Computed values

compound; space group; case; method; WF [eV]
Pt6Ni5P; Immm; (001) surface, 11.5 Å film; r²SCAN+rVV10; 5.31